Simulation summary

According to r2SCAN+rVV10, the reaction O-Ni(acac)* + H2O → O-Ni(OH)* + Hacac (co-reactant's ligand exchange; following O-H* + Ni(acac)2 → O-Ni(acac)* + Hacac; the grafted Ni is bonded to one O and one OH of the surface) on α-cristobalite SiO2(101) with 4.9 single Si-OH groups per nm² (1.63 nm² supercell) (remark: the saddle may be that of another motion) has a zero-point correction to E_a from the adsorbed state of -0.09 eV and a zero-point correction to E_TS, with the separated reactants as the zero of energy of 0.03 eV. According to r2SCAN+rVV10, the reaction Si2Cl6(g) → SiCl3* + SiCl3* (dissociative adsorption) at the two atoms of one dimer (bare Ge and bare Ge) on otherwise H-covered Ge(001)-2×1 (2.56 nm² cell) (remark: other bonds change too) has a ZPE correction to the activation barrier, measured from an intermediate of -0.03 eV, a zero-point correction to E_TS, with the separated reactants as the zero of energy of -0.01 eV and a ZPE contribution to the overall reaction energy, from the separated reactants to the product of 0.03 eV. According to r2SCAN+rVV10, the reaction O-H* + O-SiH3* → (O)2SiH2* + H2 (later ligand exchange; following O-H* + SiH3(NiPr2) → O-SiH3* + HNiPr2; the grafted Si is bonded to one O of the surface) on Si(100)-2×1 surface with one OH and one H per dimer and all OH groups aligned on one side of the row (cell area 1.18 nm²) has a ΔZPE‡ of -0.08 eV. According to r2SCAN+rVV10, the etch step (*N)2(*NH)Si(NH2) + HF(g) + HF(g) → (*N)2(*NH)SiF + HF(g) + NH3(g) (HF replacing NH2, with a second HF as the proton's relay) on β-Si3N4(0001) with 6.0 NH2 and 6.0 NH per nm² (1.50 nm² cell) (remark: the saddle covers only a later part of the step) has a zero-point vibrational energy correction to the barrier from the adsorbed state of 0.03 eV.